## Be<sub>2</sub>LiNaAs<sub>2</sub> [P-3m1], neutral As-on-Be antisite, 54-atom simulation cell, with respect to the elemental phases
MACE-MPA-0 (machine-learned potential) results
ΔE<sub>f</sub>: 1.54 eV

## CuSr<sub>2</sub>O<sub>2</sub>ClI [I4mm], neutral Cu-on-Sr antisite (site 2 of 2), 35-atom simulation cell, with respect to the elemental phases
DFT (PBEsol) results
ΔE<sub>f</sub>: 6.62 eV

## NiCo<sub>4</sub>Si<sub>5</sub> [P4/m], neutral Si-on-Co antisite, 30-atom simulation cell, with respect to the elemental phases
r2SCAN meta-GGA results
remark: doubtful: the run may have ended in a false, metastable or unconverged electronic or spin state
ΔE<sub>f</sub>: 3.35 eV

## BaGaP2O8 [P-3], neutral Ga interstitial, 36-atom cell, from the pure elements
MACE-MPA-0 (machine-learned potential) results
ΔE<sub>f</sub>: -4.79 eV

## Sb<sub>6</sub>SSe<sub>3</sub>Te<sub>5</sub> [P1], neutral missing Se atom (site 2 of 3), 30-atom simulation cell, with respect to the elemental phases
rVV10 results
ΔE<sub>f</sub>: 1.30 eV

## Ga<sub>2</sub>Sc<sub>4</sub>CN [P-3m1], neutral missing Sc atom (next to 3 C), 32-atom simulation cell, with respect to the elemental phases
DFT (PBEsol) results
ΔE<sub>f</sub>: 5.40 eV

## Heusler HfCu2Al [Fm-3m], neutral Cu vacancy, 32-atom cell, from the pure elements
DFT (PBEsol) results
ΔE<sub>f</sub>: 0.73 eV

## CrTe<sub>2</sub>I [C2/m], neutral missing Cr atom, 24-atom simulation cell, with respect to the elemental phases
HSE06+D3(BJ) results
remark: doubtful: it includes the strain energy of another functional's geometry
ΔE<sub>f</sub>: 3.30 eV

## Pb<sub>3</sub>Sr<sub>5</sub>F [Fmmm], neutral F self-interstitial, 36-atom simulation cell, with respect to the elemental phases
DFT-LDA results
remark: doubtful: it includes the strain energy of another functional's geometry
ΔE<sub>f</sub>: -5.26 eV

## In<sub>4</sub>Rh [P2/m], neutral In-on-Rh antisite, 30-atom supercell, In-rich conditions
r2SCAN meta-GGA results
ΔE<sub>f</sub>: 0.52 eV

## AgIrMoW [Pmm2], neutral Mo-on-W antisite (next to 6 Ag, 2 Ir and 4 W), 32-atom simulation cell, with respect to the elemental phases
HSE06 hybrid DFT results
remark: doubtful: it includes the strain energy of another functional's geometry
ΔE<sub>f</sub>: -0.29 eV

## PtIrScMg [P4mm], neutral missing Mg atom, 32-atom simulation cell, with respect to the elemental phases
TM results
remark: doubtful: it includes the strain energy of another functional's geometry
ΔE<sub>f</sub>: 3.08 eV

## Sr2MgPd4Si3 [P-4m2], neutral Si-on-Pd antisite (site 1 of 3), 40-atom cell, from the pure elements
DFT (PBEsol) results
ΔE<sub>f</sub>: 0.76 eV

## IrSr<sub>5</sub>Ba<sub>4</sub> [I4/mmm], neutral missing Ba atom, 30-atom simulation cell, with respect to the elemental phases
DFT (PBEsol) results
ΔE<sub>f</sub>: 0.99 eV

## Ga6N3P2As [Pm], neutral N vacancy (site 3 of 3), 24-atom cell, from the pure elements
HSE06 hybrid DFT results
remark: doubtful: it includes the strain energy of another functional's geometry
ΔE<sub>f</sub>: 2.17 eV

## MgSn4Te5 [C2/m], neutral Te vacancy (site 2 of 3), 30-atom cell, from the pure elements
r2SCAN meta-GGA results
ΔE<sub>f</sub>: 2.08 eV

## GaIn<sub>3</sub>Zn<sub>4</sub>Ca<sub>2</sub> [P-4m2], neutral Ga-on-In antisite (5-fold site), 30-atom simulation cell, with respect to the elemental phases
r2SCAN+D3(BJ)-ATM results
remark: doubtful: it includes the strain energy of another functional's geometry
ΔE<sub>f</sub>: -0.19 eV

## Pd<sub>3</sub>PtFe<sub>4</sub> [Pmma], neutral missing Pd atom (site 3 of 3), 32-atom simulation cell, with respect to the elemental phases
DFT (PBEsol) results
ΔE<sub>f</sub>: 2.13 eV

## Zn<sub>2</sub>Co<sub>2</sub>Cr [I4/mmm], neutral missing Zn atom, 25-atom simulation cell, with respect to the elemental phases
BLYP results
remark: doubtful: it includes the strain energy of another functional's geometry
ΔE<sub>f</sub>: 0.08 eV

## Hf3Zr3CN5 [Pmm2], neutral Hf vacancy (site 2 of 3), 24-atom cell, from the pure elements
HSE06 hybrid DFT results
remark: doubtful: it includes the strain energy of another functional's geometry
ΔE<sub>f</sub>: 4.19 eV

## NbTaC [P3m1], neutral Ta-on-Nb antisite, 27-atom simulation cell, with respect to the elemental phases
PET-OMat-S (machine-learned potential) results
ΔE<sub>f</sub>: -0.19 eV

## VMnMgP<sub>2</sub>O<sub>8</sub>F<sub>2</sub> [P-1], neutral missing O atom (site 4 of 4), 30-atom simulation cell, with respect to the elemental phases
HSE06 hybrid DFT results
remark: doubtful: it includes the strain energy of another functional's geometry
ΔE<sub>f</sub>: 4.47 eV

## La3Ga3Ge [Imm2], neutral Ga-on-Ge antisite, 35-atom cell, from the pure elements
r2SCAN meta-GGA results
ΔE<sub>f</sub>: 0.32 eV

## GaNiPdSc [F-43m], neutral Ni-on-Pd antisite, 32-atom simulation cell, with respect to the elemental phases
DFT (PBEsol) results
ΔE<sub>f</sub>: 0.50 eV

## MnTlLi<sub>2</sub>Br<sub>6</sub> [P-1], neutral Li self-interstitial, 30-atom simulation cell, with respect to the elemental phases
WC results
remark: doubtful: it includes the strain energy of another functional's geometry
ΔE<sub>f</sub>: -2.37 eV

## YPt3P [Pm], neutral Y interstitial, 30-atom cell, from the pure elements
HSE06 hybrid DFT results
remark: doubtful: it includes the strain energy of another functional's geometry
ΔE<sub>f</sub>: 0.76 eV

## RuI<sub>3</sub> [P-31m], neutral missing I atom, 24-atom supercell, I-rich conditions
r2SCAN+D3(BJ) results
remark: doubtful: the reference from which the result counts may be unsound
ΔE<sub>f</sub>: 2.11 eV

## La2Ir3PdAl4 [P-4m2], neutral Pd-on-La antisite, 40-atom cell, from the pure elements
PET-MAD-S 1.6 (machine-learned potential) results
ΔE<sub>f</sub>: 3.01 eV

## TaWMo5 [I4mm], neutral Mo-on-Ta antisite, 35-atom cell, from the pure elements
HSE06 hybrid DFT results
remark: doubtful: it includes the strain energy of another functional's geometry
ΔE<sub>f</sub>: 0.79 eV

## Al<sub>3</sub>Cu<sub>2</sub>RhHf<sub>3</sub> [P31m], neutral Rh-on-Al antisite, 54-atom simulation cell, with respect to the elemental phases
MACE-MPA-0 (machine-learned potential) results
ΔE<sub>f</sub>: 0.22 eV

## MoZrS<sub>4</sub> [P-3m1], neutral S self-interstitial, 48-atom simulation cell, with respect to the elemental phases
r2SCAN+rVV10 results
remark: doubtful: the cells may differ in a second way, such as a distortion that only some of them made, so their differences needn't come from the stated change
ΔE<sub>f</sub>: 1.60 eV

## Mn<sub>2</sub>WSi [P4/mmm], neutral missing W atom, 32-atom simulation cell, with respect to the elemental phases
r2SCAN meta-GGA results
ΔE<sub>f</sub>: 2.33 eV